1. wurtzite ZnO with aluminum substituted on 12.5% of cation sites and a compensating cation-vacancy concentration of 6.25% of cation sites, stress-free, one quasi-random Zn39Al6O48 cell: r²SCAN (remark: the same calculation in r2SCAN+rVV10 missed its lab check) optical permittivity perpendicular to c 3.86, optical permittivity along c 3.93
2. outward diffusion of C at the Pd(111) surface, 1.7 C atoms/nm², from its most stable site 2.15 to 4.3 Å deep to that up to 2.15 Å deep: r2SCAN+rVV10 + harmonic transition-state theory on rescaled rev-vdW-DF2 geometries and vibrations log10 of the rate constant in s⁻¹ (200 °C) -2.9, log10 of the rate constant in s⁻¹ (300 °C) -0.1, log10 of the rate constant in s⁻¹ (400 °C) 1.8